Computed values

| Compound | Symmetry | Theory | DOS within ~0.4 eV of EF [states/eV per atom] |
|---|---|---|---|
| Al1 As1 Ga1 N1 | P3m1 | DFT (r2SCAN) | 0.078 |